Calculated properties

Formula	Case	Method	Remark	Core-level Cu 2p3/2 binding energy (from the Fermi level, calibrated to one measured line) [eV]	Core-level Cu 2p3/2 binding-energy shift (relative to the substrate's own line) [eV]
bare Cu(111) slab	surface Cu atom (bonded to 9 Cu, and to Si of the adsorbate; level with the adsorbate-free surface's top heavy atom) beside reacted SiCl4 (split into Cl3Si (on Cu) and Cl (on Cu)), at a coverage of 1.14/nm²	PBEsol ΔSCF on r²SCAN+rVV10 geometries	its lab check passed, but had no case like this; other products may be lower	933.27	0.46